DFT results

HSE06 on r²SCAN geometries run on amorphous In-Ga-Zn-O (In:Ga:Zn = 2:1:3), O atom (bonded to 2 In and 2 Zn; 3.08 Å from the defect) at interstitial H (charge -1; as H on metal; nearest metals In at 1.9 Å, In at 2.0 Å, In at 3.0 Å, Zn at 3.5 Å and Zn at 3.6 Å) (remark: such values missed their lab check; a learned potential made the glass; usually not the lowest form at this charge; includes a lasting rearrangement of the glass) finished: oxygen-17 quadrupolar coupling C_Q = 3.05 MHz
r2SCAN run on additional C atom in a-Ta50Si20N30, in one cell, at the highest saddle of the easiest endless path, with nearby atoms Si 1.91, Ta 2.11, Ta 2.15, Ta 2.33, Ta 2.53 Å away, without zero-point energy (remark: not checked against measurements; a cell of the glass isn't fully settled; the settled glass's own saddles weren't calculated, which makes the barrier unsure; for H in metallic glasses such barriers are mostly above the measured ones; a learned potential made the glass) finished: EP per atom, from diamond = 2.32 eV
r2SCAN run on Si dangling bond (backed by two Si and one O) with added OH near the interface of HfO2/SiO2 on Si(001), at a depth of 0.5 Å in Si, measured from interface 4 between its lower (001) face and SiO2 (remark: one site in one model; the site was built around H, so may be tight; a lower structure may be missing; not checked against measurements) finished: ΔE_rxn for passivation against O2 and H2 molecules at a mid-gap EF of Si (negative exothermic) = -4.81 eV, energy change on passivation by H2O, giving off 1/2 H2, with the Fermi level at the centre of the silicon band gap (negative if energy is released) = -2.32 eV
PBEsol run on WC (P-6m2), WC-type structure, in biaxial tension in (0001), equal strains in the plane, free along its normal finished: average biaxial true stress at 12% equibiaxial strain = 64.0 GPa, average biaxial true stress at 14% equibiaxial strain = 68.2 GPa